1. Ta4W4PtC4N3 (P-6m2): PBEsol G 218 GPa, modulus of elasticity 544 GPa